DFT results

monoclinic hafnium oxide (P2_1/c), La substitutional on Hf next to a S substitutional on O, charge 0, spin 1/2, on the O site with 3 Hf at a mean 2.08 Å, about C1 symmetry, nucleus: Hf with 6 O at 2.04 to 2.24 Å and 1 S at 2.45 Å, 2.45 Å from the atom with the most spin / HSE06 (remark: this charge is never the stable one; the isotropic part lacks core polarization) / isotropic ¹⁷⁷Hf hyperfine coupling a: 5.50 MHz / axial ¹⁷⁷Hf hyperfine coupling b (A∥ = a + 2b): 2.63 MHz